Pt<sub>6</sub>Cu<sub>5</sub>Sb(001) slab (Immm), thickness t = 17.8 Å | HSE03 (remark: doubtful: it includes the strain energy of another functional's geometry) | surface formation energy 1.87 J/m2
Co<sub>3</sub>Ag<sub>2</sub>Cu<sub>2</sub>(100) slab (I4mm), thickness t = 4.0 Å | MACE-MPA-0 (machine-learned potential) | surface formation energy 1.51 J/m2
CsCl-type ThSe(110) slab, thickness t = 20.4 Å | HSE06 (remark: doubtful: it includes the strain energy of another functional's geometry) | surface formation energy 1.15 J/m2
Sc<sub>2</sub>RuCo(110) slab (Fm-3m), thickness t = 4.4 Å | PBEsol | surface formation energy 1.92 J/m2
Y<sub>4</sub>Ge<sub>2</sub>N(001) slab (I4/mmm), thickness t = 7.5 Å | optB88-vdW (remark: doubtful: it includes the strain energy of another functional's geometry) | surface formation energy 1.00 J/m2
V<sub>7</sub>Ru(100) slab (I4/mmm), thickness t = 4.2 Å | HSE12 (remark: doubtful: it includes the strain energy of another functional's geometry) | surface formation energy 3.08 J/m2
BaTiH<sub>4</sub>(11-20) slab (R-3m), thickness t = 5.2 Å | PET-OMat-S (machine-learned potential) | surface formation energy 0.05 J/m2
Rb<sub>2</sub>ZrCl<sub>4</sub>Br<sub>2</sub>(010) slab (C2/m), thickness t = 10.9 Å | PET-OMAD-S+D3(BJ) (machine-learned potential) (remark: doubtful) | surface formation energy 0.24 J/m2